Calculated properties

With transition-state theory on HSE06-D3(BJ)//r2SCAN+rVV10, we obtain for the reaction Ru(tmm)(CO)3 → Ru(tmm)(CO)2* + CO (Ru(tmm)(CO)3 = tricarbonyl(trimethylenemethane)ruthenium) at a full inhibitor layer of acetic acid (bound by AcOH + OH* → C2H3O2* + H2O; 4.5 per nm²), less one molecule per cell, on hydroxylated m-ZrO2(-111) slab carrying 4.5 bridging OH per nm² (1.33 nm² slab cell, gas phase at 10 Pa) (remark: not checked against measurements; no saddle was found; the products lie above the transition state; with estimated vibrations) a log10 of the net rate per site in s⁻¹, ignoring competing reactions (150 °C) of -12.2, a log10 of the net rate per site in s⁻¹, ignoring competing reactions (250 °C) of -9.9 and a log10 of the net rate per site in s⁻¹, ignoring competing reactions (350 °C) of -8.3.

Calculations on the reaction MoCl5 → MoCl4(CH3)* + Cl* (in which the surface's Si-C bond parts, with what it took from the surface in brackets) on amorphous SiO2 with 4.1 Si-CH3 per nm² (1.45 nm² cell, gas at 10 Pa) with transition-state theory on optB88-vdW//r2SCAN+rVV10 (remark: r2SCAN+rVV10 missed its lab check on sticking probabilities; may include the release of crowding strain; one patch of a glass that a learned potential made; the slab may have a lower form) yield a log10 of the net rate per site in s⁻¹, ignoring competing reactions (150 °C) of -20.0, a log10 of the net rate per site in s⁻¹, ignoring competing reactions (250 °C) of -16.5, a log10 of the net rate per site in s⁻¹, ignoring competing reactions (350 °C) of -14.0 and a log10 of the net rate per site in s⁻¹, ignoring competing reactions (450 °C) of -12.3.

Calculations on the reaction [C2H3O2]* + MoCp2H2 → H* + [C2H3O2]MoH(C5H5)2* (MoCp2H2 = bis(cyclopentadienyl)dihydridomolybdenum) at a full inhibitor layer of acetic acid (bound by AcOH → C2H3O2* + ½ H2; 5.6 per nm²) on pristine TiN(100) (1.78 nm² slab cell, gas phase at 10 Pa) with transition-state theory on r2SCAN+rVV10 (remark: not checked against measurements; a higher saddle may lie on the way; an unconfirmed saddle; the product can fall back, so it assumes a further step that takes 1 s; with estimated vibrations) yield a log10 of the net rate per site in s⁻¹, ignoring competing reactions (150 °C) of -33.1, a log10 of the net rate per site in s⁻¹, ignoring competing reactions (250 °C) of -28.8 and a log10 of the net rate per site in s⁻¹, ignoring competing reactions (350 °C) of -26.4.

Calculations on the reaction O-H* + Hf(NEtMe)4 → O-Hf(NEtMe)3* + HNEtMe (Hf(NEtMe)4 = tetrakis(ethylmethylamido)hafnium) at a full inhibitor layer of aniline (bound by aniline + OH* → C6H6N* + H2O; 4.2 per nm²) on amorphous HfO2 with 6.7 OH per nm² (1.19 nm² cell, gas at 10 Pa) with transition-state theory on HSE06-D3(BJ)//r2SCAN+rVV10 (remark: not checked against measurements; a surface atom is drawn up, over an unknown barrier; an unconfirmed saddle; crowded by its periodic images; one patch of a glass that a learned potential made; with estimated vibrations) yield a log10 of the net rate per site in s⁻¹, ignoring competing reactions (150 °C) of -26.1, a log10 of the net rate per site in s⁻¹, ignoring competing reactions (250 °C) of -22.5 and a log10 of the net rate per site in s⁻¹, ignoring competing reactions (350 °C) of -20.0.

With transition-state theory on r2SCAN+rVV10, we obtain for the reaction [C5H7O2]* + WCl5 → Cl* + [C5H7O2]WCl4* at a full inhibitor layer of acetylacetone (enol) (bound by Hacac → C5H7O2* + ½ H2; 2.7 per nm²) on clean W(110) surface (1.48 nm² slab cell, gas phase at 10 Pa) (remark: not checked against measurements; from a constrained structure, not a true saddle; the adsorbed precursor is ionized, so this holds only at about one per cell; the product can fall back, so it assumes a further step that takes 1 s; the top may be a constrained point on the way into the layer; with estimated vibrations) a log10 of the net rate per site in s⁻¹, ignoring competing reactions (250 °C) of -5.5, a log10 of the net rate per site in s⁻¹, ignoring competing reactions (400 °C) of -7.4 and a log10 of the net rate per site in s⁻¹, ignoring competing reactions (550 °C) of -8.5.

With transition-state theory on rev-vdW-DF2//r2SCAN+rVV10, we obtain for the reaction N-H* + Hf(NO3)4 → N-Hf(NO3)3* + HNO3 at a full inhibitor layer of acetylacetone (enol) (bound by Hacac + NH2* → C5H7O2* + NH3; 3.4 per nm²), less one molecule per cell, on amorphous Si3N4, surface groups: 4.3 NH2/nm² + 4.3 NH/nm² (1.16 nm² slab cell, gas phase at 10 Pa) (remark: not checked against measurements; from a constrained structure, not a true saddle; its edge-sharing tetrahedra may be unusually reactive; one patch of a glass that a learned potential made; the slab has a lower form; the true top may be higher; with estimated vibrations) a log10 of the net rate per site in s⁻¹, ignoring competing reactions (150 °C) of -20.5, a log10 of the net rate per site in s⁻¹, ignoring competing reactions (250 °C) of -16.7 and a log10 of the net rate per site in s⁻¹, ignoring competing reactions (350 °C) of -14.6.

With transition-state theory on rev-vdW-DF2//r2SCAN+rVV10, we obtain for the reaction PH2(tBu) → C4H10P* + H* (by P-H scission, with the H going to the surface's O; PH2(tBu) = (tert-butyl)phosphine) on non-crystalline Al2O3 with 7.2 surface OH groups per square nanometer (1.11 nm² slab cell, gas phase at 10 Pa) (remark: this method missed its lab check on sticking probabilities; a lower path may exist; one patch of a glass that a learned potential made; the product can fall back, so it assumes a further step that takes 1 s; the slab has a lower form) a log10 of the net rate per site in s⁻¹, ignoring competing reactions (150 °C) of -17.7, a log10 of the net rate per site in s⁻¹, ignoring competing reactions (250 °C) of -16.9, a log10 of the net rate per site in s⁻¹, ignoring competing reactions (350 °C) of -16.3 and a log10 of the net rate per site in s⁻¹, ignoring competing reactions (450 °C) of -15.9.

Calculations on the reaction MoCl5 → MoCl4* + Cl* at a full inhibitor layer of phenol (bound by phenol → C6H5O* + ½ H2; 2.6 per nm²) on clean Mo(110) surface (1.54 nm² slab cell, gas phase at 10 Pa) with transition-state theory on r2SCAN+rVV10 (remark: not checked against measurements; each molecule is taken to wait as the bound ion; the adsorbed precursor is ionized, so this holds only at about one per cell; the product can fall back, so it assumes a further step that takes 1 s; with estimated vibrations) yield a log10 of the net rate per site in s⁻¹, ignoring competing reactions (250 °C) of -5.0, a log10 of the net rate per site in s⁻¹, ignoring competing reactions (400 °C) of -5.6 and a log10 of the net rate per site in s⁻¹, ignoring competing reactions (550 °C) of -7.1.

Calculations on the reaction OctSH → C8H17S* + H* (by C-H scission; OctSH = 1-octanethiol) on clean Ru(0001) surface (1.57 nm² slab cell, gas phase at 10 Pa) with transition-state theory on rev-vdW-DF2//r2SCAN+rVV10 (remark: this method missed its lab check on sticking probabilities; assumes that the H is carried off; crowded by its periodic images; with estimated vibrations) yield a log10 of the net rate per site in s⁻¹, ignoring competing reactions (150 °C) of 4.2, a log10 of the net rate per site in s⁻¹, ignoring competing reactions (250 °C) of 4.3, a log10 of the net rate per site in s⁻¹, ignoring competing reactions (350 °C) of 4.2 and a log10 of the net rate per site in s⁻¹, ignoring competing reactions (450 °C) of 4.2.

With transition-state theory on rev-vdW-DF2//r2SCAN+rVV10, we obtain for the reaction O-[C3H9Si]* + Hf(NMe2)4 → O-Hf(NMe2)3* + [C3H9Si]NMe2 (Hf(NMe2)4 = tetrakis(dimethylamido)hafnium) at a full inhibitor layer of (dimethylamino)trimethylsilane (bound by SiMe3(NMe2) + H* → SiC3H9* + C2H7N; 3.4 per nm²), less one molecule per cell, on non-crystalline InGaZnO4 with 6.9 surface OH groups per square nanometer (1.16 nm² slab cell, gas phase at 10 Pa) (remark: not checked against measurements; one patch of a glass that a learned potential made; the slab has a lower form; with estimated vibrations) a log10 of the net rate per site in s⁻¹, ignoring competing reactions (150 °C) of -29.7, a log10 of the net rate per site in s⁻¹, ignoring competing reactions (250 °C) of -25.3 and a log10 of the net rate per site in s⁻¹, ignoring competing reactions (350 °C) of -22.3.

With transition-state theory on optB88-vdW//r2SCAN+rVV10, we obtain for the reaction C2H3O2* + H2O → AcOH + OH* at a full inhibitor layer of acetic acid (bound by AcOH + OH* → C2H3O2* + H2O; 5.6 per nm²) on Cu2O(100) with a bridging OH density of 5.6 nm⁻², as a model of the native oxide on Cu (1.43 nm² slab cell, gas phase at 10 Pa) (remark: r2SCAN+rVV10 missed its lab check on layers' densities and losses; the reference surface relaxed to a lower form; the top comes before the co-reactant splits) a log10 of the net rate per site in s⁻¹, ignoring competing reactions (150 °C) of -5.9, a log10 of the net rate per site in s⁻¹, ignoring competing reactions (250 °C) of -4.7, a log10 of the net rate per site in s⁻¹, ignoring competing reactions (350 °C) of -3.9 and a log10 of the net rate per site in s⁻¹, ignoring competing reactions (450 °C) of -3.3.

Calculations on the reaction Ru(EtCp)2 → C14H17Ru* + H* (by C-H scission; Ru(EtCp)2 = bis(ethylcyclopentadienyl)ruthenium) at a full inhibitor layer of butanethiol (bound by BuSH → C4H9S* + ½ H2; 6.1 per nm²), less one molecule per cell, on clean Co(0001) surface (1.47 nm² slab cell, gas phase at 10 Pa) with transition-state theory on r2SCAN+rVV10 (remark: not checked against measurements; an unconfirmed saddle; assumes that the H is carried off; with estimated vibrations) yield a log10 of the net rate per site in s⁻¹, ignoring competing reactions (150 °C) of -13.4, a log10 of the net rate per site in s⁻¹, ignoring competing reactions (250 °C) of -11.1 and a log10 of the net rate per site in s⁻¹, ignoring competing reactions (350 °C) of -9.5.

With transition-state theory on optB88-vdW//r2SCAN+rVV10, we obtain for the reaction C2H3O2* + H2 → AcOH + H* at a full inhibitor layer of acetic acid (bound by AcOH + OH* → C2H3O2* + H2O; 3.9 per nm²) on non-crystalline Ta2O5 with 4.7 surface OH groups per square nanometer (1.27 nm² slab cell, gas phase at 10 Pa) (remark: r2SCAN+rVV10 missed its lab check on layers' densities and losses; one patch of a glass that a learned potential made; the loss may only thin the layer; the reference surface relaxed to a lower form; the slab has a lower form) a log10 of the net rate per site in s⁻¹, ignoring competing reactions (150 °C) of -17.2, a log10 of the net rate per site in s⁻¹, ignoring competing reactions (250 °C) of -12.6, a log10 of the net rate per site in s⁻¹, ignoring competing reactions (350 °C) of -9.4 and a log10 of the net rate per site in s⁻¹, ignoring competing reactions (450 °C) of -7.2.